Simulation summary

With PBEsol + non-self-consistent spin-orbit coupling on rescaled r²SCAN geometries, we obtain for osmium monosilicide (Pm-3m) (remark: not checked against measurements) a bulk Sharvin conductance per unit area in the [10-1] direction at 300 K of 0.342 ×10¹⁵ S/m².
Calculations on AlOs (Pm-3m) with PBEsol on rescaled r²SCAN geometries (remark: not checked against measurements) yield a bulk Sharvin conductance per unit area in the [001] direction at 300 K of 1.27 ×10¹⁵ S/m².